monoclinic Cu₂Te (cuprous telluride) [C2/m] by rVV10 → incompressibility 40 GPa
HgAt2 [I-42d] by mTASK → conduction-band effective mass 0.44 mₑ
trigonal CaMgCd₂Al₂ [P3̄m1] by SevenNet-0 (machine-learned potential) → lowest Γ-point phonon frequency excluding acoustic modes (imaginary reported as negative) 61.23 cm-1
cubic BaCrSe₃ [Pm3̄m], using the BaMoSe₃ cell parameters by AM05 → electronic DOS in a window of about ±0.2 eV centered on the Fermi energy 1.107 states/eV per atom, spin polarization P close to the Fermi level 70.93 %, largest single-site spin moment (m_max) 2.769 Bohr magnetons